Computed values

We ran dielectric-dependent range-separated hybrid r²SCAN on Nb substituting for S in free-standing monolayer 2H-MoS2 and found that its equilibrium charge state at midgap is 0.00 e, its upper limit of the stable charge-state range is 1 e and its lowest stable charge state is -1 e.

When C substituting for Se in free-standing monolayer 2H-WSe2 is calculated with dielectric-dependent range-separated hybrid r²SCAN, the equilibrium charge state at midgap is 0.00 e, the upper limit of the stable charge-state range is 0.00 e and the lowest stable charge state is -1 e.

We ran rev-vdW-DF2 on Nb substituting for S in free-standing monolayer 2H-WS2 and found that its equilibrium charge state at midgap is 0.00 e.